Simulation summary

* gaseous ZrCl2(NMe2), name: dichloro(dimethylamido)zirconium: ωB97M-V//ωB97X-D3(BJ) Zr 4d AO contribution to the ionized MO (vertical ionization) 69 %, Zr 5s AO contribution to the ionized MO (vertical ionization) 26 %, fraction of the vertically ionized orbital outside the occupied free-atom shells 4 %, RMS radius of the vertically ionized orbital 1.6 angstrom
* gaseous ZrF2Cl, name: chlorodifluorozirconium: ωB97M-V//ωB97X-D3(BJ) Zr 4d AO contribution to the ionized MO (vertical ionization) 65 %, Zr 5s AO contribution to the ionized MO (vertical ionization) 29 %, fraction of the vertically ionized orbital outside the occupied free-atom shells 4 %, RMS radius of the vertically ionized orbital 1.5 angstrom
* gaseous ZrCl(NH2)2, name: diamidochlorozirconium: ωB97M-V//ωB97X-D3(BJ) Zr 4d AO contribution to the ionized MO (vertical ionization) 66 %, Zr 5s AO contribution to the ionized MO (vertical ionization) 29 %, RMS radius of the vertically ionized orbital 1.6 angstrom
* gaseous ZrCl2, name: zirconium dichloride: ωB97M-V//ωB97X-D3(BJ) (remark: not a one-electron transition, so may not be a spectrum's first strong band) Zr 4d AO contribution to the ionized MO (vertical ionization) 90 %, fraction of the vertically ionized orbital outside the occupied free-atom shells 7 %, RMS radius of the vertically ionized orbital 1.3 angstrom
* gaseous ZrCl(OMe)2, name: chlorodimethoxozirconium: ωB97M-V//ωB97X-D3(BJ) Zr 4d AO contribution to the ionized MO (vertical ionization) 65 %, Zr 5s AO contribution to the ionized MO (vertical ionization) 31 %, fraction of the vertically ionized orbital outside the occupied free-atom shells 4 %, RMS radius of the vertically ionized orbital 1.6 angstrom
* gaseous ZrCp(NH2), name: amido(cyclopentadienyl)zirconium: ωB97M-V//ωB97X-D3(BJ) Zr 4d AO contribution to the ionized MO (vertical ionization) 49 %, Zr 5s AO contribution to the ionized MO (vertical ionization) 45 %, RMS radius of the vertically ionized orbital 1.9 angstrom
* gaseous Zr(NEt2)2, name: bis(diethylamido)zirconium: ωB97M-V//ωB97X-D3(BJ) (remark: a ground state's spin is unsure; spin-contaminated; not a one-electron transition, so may not be a spectrum's first strong band) Zr 4d AO contribution to the ionized MO (vertical ionization) 52 %, Zr 5s AO contribution to the ionized MO (vertical ionization) 44 %, RMS radius of the vertically ionized orbital 1.9 angstrom
* gaseous ZrCpBr2, name: dibromo(cyclopentadienyl)zirconium: ωB97M-V//ωB97X-D3(BJ) Zr 4d AO contribution to the ionized MO (vertical ionization) 77 %, Zr 5s AO contribution to the ionized MO (vertical ionization) 14 %, C 2p AO contribution to the ionized MO (vertical ionization) 4 %, RMS radius of the vertically ionized orbital 1.6 angstrom